Simulation summary

We ran optPBE-vdW on a neutral Pt-site vacancy (V$_{\mathrm{Pt}}$) (site 1 of 4) in Hf$_2$Pt$_9$Bi [P4/mmm, No. 123] (24 atoms/cell) and found that its DOS near E$_F$ (about ±0.4 eV) is 0.439 states/eV per atom.
When Li substituting for Zr (Li$_{\mathrm{Zr}}$) (3-fold site) in hexagonal zirconium monoxide (sublattice concentration 1/18) is calculated with HSE06, the DOS near E$_F$ (about ±0.4 eV) is 0.188 states/eV per atom.
When neutral Ni on the Ag site (Ni$_{\mathrm{Ag}}$) in Co$_4$Ni$_3$Ag [P2/m, No. 10] (32 atoms/cell) is calculated with PBEsol, the DOS near E$_F$ (about ±0.4 eV) is 1.163 states/eV per atom, the near-E$_F$ spin polarization is -70.25 %, the net μ$_{spin}$ per cell is 35.24 Bohr magnetons and the highest spin magnetic moment among all atomic sites is 1.768 Bohr magnetons.
We ran mBEEF on Sb substituting for Ge in Zr4Ni7Ge6 [Im-3m] (1 in 12) and found that its DOS near E$_F$ (about ±0.4 eV) is 0.745 states/eV per atom.
When Ba3YNb2O9 [P-3m1] is calculated with HSE06, the DOS near E$_F$ (about ±0.4 eV) is 0.209 states/eV per atom.
When C substituting for N in Ga4NPAs2 [Pmm2] (1 in 4) is calculated with r²SCAN, the DOS near E$_F$ (about ±0.4 eV) is 0.181 states/eV per atom.
We ran HSE06 on K$_2$NbSnO$_6$ [Fm$\bar{3}$m, No. 225] and found that its DOS near E$_F$ (about ±0.4 eV) is 0.403 states/eV per atom.
When Hf$_4$RhCu [P4/mmm, No. 123] is calculated with rev-vdW-DF2, the DOS near E$_F$ (about ±0.4 eV) is 0.695 states/eV per atom.